{"formula": "CoGe2Ni7Si2", "sg": "Pm", "xc": "r2SCAN", "lattice constant a [Å]": 5.065, "lattice constant b [Å]": 3.700, "lattice constant c [Å]": 7.102, "density [g/cm³]": 8.374, "mean distance to the nearest neighbour [Å]": 2.318, "β of the conventional cell [°]": 90.38}
{"formula": "Au2SnU", "sg": "R-3m", "xc": "PBEsol", "lattice constant a [Å]": 4.915, "lattice constant c [Å]": 12.00, "density [g/cm³]": 14.89, "mean distance to the nearest neighbour [Å]": 2.992}